Relaxed structures from a DFT study of the gas-phase ligand exchange MoO2F2 + BCl3 → MoO2ClF + BCl2F

They can include metastable forms and fragments. Learned potentials proposed many of the starting structures.

The products' complex (1 B, 3 Cl, 2 F, 1 Mo and 2 O atoms, singlet), relaxed in ωB97X-D3(BJ):
9
pbc="F F F"
Mo 0.814 1.643 0.068
F 0.969 3.477 0.063
F 0.457 -1.724 0.012
O 0.765 1.077 -1.488
O 2.146 0.965 0.78
Cl -1.646 -2.864 1.142
B -0.821 -2.021 -0.136
Cl -1.632 -1.567 -1.605
Cl -1.051 1.013 1.163
